Compound	Symmetry	Theory	Result
Ti₄RhCu₃	P4mm	PBEsol	D(E) averaged from about 0.2 eV below to about 0.2 eV above EF 0.664 states/eV per atom
La4CS2	Cmmm	r²SCAN+SOC	D(E) averaged from about 0.2 eV below to about 0.2 eV above EF 0.630 states/eV per atom
Sc2ZrGaC	P4/mmm	HSE06	frequency of the lowest Γ-point optical mode (negative values denote imaginary frequencies) 134.5 cm-1
LiTlInNbTe₄	I222	TASK	calculated smallest valence-to-conduction band gap at the same k-point 1.690 eV